With DFT-HSE06, we obtain for CsVS<sub>2</sub> (C2/c, #15) a calculated smallest direct gap of 1.783 eV and a largest spin moment on one atom of 0.015 μB.

With DFT-PBEsol, we obtain for the YRuO<sub>3</sub> (100) surface (Pnma, #62) (film thickness 5.8 Å) a largest spin moment on one atom of 0.000 μB.